{"compound": "Al2AgNiRu", "space_group": "I4mm", "system": "+2.25% equibiaxial strain in (001), other strain components zero", "method": "HSE06 hybrid DFT", "density of states within about 0.2 eV of the Fermi energy [states/eV per atom]": 0.255}